Calculated properties

DFT-HSE06 predicts that the (010) surface of Mg2Zn3SSe4 (Cm) (8.1 Å film) has a conduction band minimum below the vacuum level of 3.3 eV.

HSE12s predicts that the (11-20) rhombohedral ZrBaP2 surface (R-3m, No. 166) (7.8 Å thick) (remark: doubtful: this k-mesh is coarse for a metal) has a conduction band minimum below the vacuum level of 2.8 eV.

DFT-HSE06 gives the (100) tetragonal MoFr2OCl5 surface (I4mm, No. 107) (3.6 Å thick) a conduction band minimum below the vacuum level of 3.6 eV.

rev-vdW-DF2 predicts that an ultrathin sheet of orthorhombic Sn5Mg3O8 (Cmm2, No. 35) (1L nanosheet) (remark: doubtful) has a conduction band minimum below the vacuum level of 3.1 eV.

DFT-HSE06 gives the (110) tetragonal Cs5HF4 surface (I4/m, No. 87) (13.4 Å thick) a conduction band minimum below the vacuum level of 0.5 eV.

DFT-r2SCAN gives the (001) surface of La2WN4 (Fddd) (9.8 Å film) a conduction band minimum below the vacuum level of 3.4 eV.

DFT-r2SCAN predicts that the (11-20) surface of Mg4CdTe5 (R3m) (9.1 Å film) has a conduction band minimum below the vacuum level of 3.2 eV.

rMGGAC gives a film with its surfaces parallel to the (001) planes of CdCa2O3 (≈10-Å-thick layer, film plane {110} in the underlying cubic frame, outermost Ca exchanged for Sr) a conduction band minimum below the vacuum level of 0.9 eV.

WC gives a film with its surfaces parallel to the (010) planes of Ga2HgSe2 (t_film ≈ 9 Å, surface ∥ parent {11-20}_hex) a conduction band minimum below the vacuum level of 4.2 eV.

HISS gives the (11-20) rhombohedral KNCO surface (R3m, No. 160) (8.3 Å thick) a conduction band minimum below the vacuum level of 1.0 eV.

vdW-DF-cx predicts that an ultrathin sheet of monoclinic Ga2InTeSe2 (Cm, No. 8) (2-layer-thick film) (remark: doubtful) has a conduction band minimum below the vacuum level of 3.9 eV.

DFT-HSE06 predicts that the (100) orthorhombic CeSr2O4 surface (Pbam, No. 55) (15.2 Å thick) has a conduction band minimum below the vacuum level of 2.6 eV.